r²SCAN gives a Zn atom (bonded to 4 O; 3.77 Å from the defect) at interstitial H (charge +1; as a hydroxyl; nearest metals Zn at 2.4 Å, In at 2.7 Å, In at 2.9 Å, Zn at 2.9 Å and In at 2.9 Å) in amorphous InGaZnO4 (remark: such values missed their lab check; a learned potential made the glass; includes a lasting rearrangement of the glass) a ⁶⁷Zn quadrupolar coupling constant C_Q of 26.3 MHz and an EFG asymmetry parameter η of 0.76.
r²SCAN with semicore states predicts that a Zn atom (bonded to 5 O at 2.04 to 2.17 Å) in amorphous ternary oxide containing indium and zinc in a mole ratio of 1 to 3 (defect-free, quenched sample 3) (remark: such values missed their lab check; a learned potential made the glass) has a ⁶⁷Zn quadrupolar coupling constant C_Q of 17.4 MHz.